Computed values

formula, symmetry, case, functional, remark, work function Φ [eV]
Ca3Mg4, I4/mmm, "(001) surface, 14.7 Å film", DFT-PBEsol, -, 2.89
Ta2Te3, -, "Te-site S (site 2 of 3) in a sheet, 1 out of 18", DFT-PBEsol, doubtful, 4.71
CaLa3Pt2, Pmc21, "(110) surface, 13.0 Å film", DFT-HSE06, -, 2.62
ZrTiSe2Te2, -, isolated sheet, HSEsol, doubtful, 5.23
Y2HfP3 (110), I4/mmm, thickness t = 13.6 Å, rev-vdW-DF2, -, 3.69
ZrCoC (10-10), P-62m, thickness t = 5.1 Å, DFT-r2SCAN, -, 3.34
Mg3HfPd4, P4/mmm, "(110) surface, 6.9 Å film", WC, -, 3.88
Zr4GaPN2 (11-20), P-6m2, thickness t = 6.6 Å, DFT-PBEsol, -, 3.13
Cu2SiTe3 (010), Fdd2, thickness t = 18.7 Å, DFT-PBEsol, doubtful, 4.78
MnFe3 (100), I4/mmm, thickness t = 6.9 Å, DFT-HSE06, doubtful, 4.19
Mg2RhSi, P63/mmc, "(10-10) surface, 7.2 Å film", DFT-PBEsol, -, 3.80
YIr3, C2/m, "(100) surface, 12.9 Å film", r2SCAN+rVV10, -, 4.45
Zr3Ti2Ag (110), P4/mmm, thickness t = 10.8 Å, r2SCAN+SOC, -, 3.86
Ca6Zn5Sn (001), Immm, thickness t = 7.7 Å, OFR2, -, 3.14
HfTiB4 (100), I-4m2, thickness t = 9.5 Å, DFT (LDA), -, 4.81
BaAuGa2, -, "(11-20) slab, around 9 Å in thickness, indices relative to the ordered structure's axes, outermost Ga exchanged for In", DFT (LDA), -, 3.41